First-principles data

crystal  case  method  remark  calculated mean energy of the S p in-gap level relative to the valence band maximum [eV]  calculated S-p impurity band bottom relative to EV [eV]  calculated S p gap-level top, E − EV [eV]  in-gap S p-level filling [%]  sulfur share of the sulfur p level in the band gap [%]
β-Ga2O3:S (C2/m, [S] = 6.3×10²⁰ cm⁻³, on 1.11% of O sites)  periodic array of neutral dopants, site next to 3 Ga (1 tetrahedral), undoped r2SCAN lattice, no SOC  LAK on r²SCAN geometries  not checked against measurements  0.31  0.18  0.43  100  29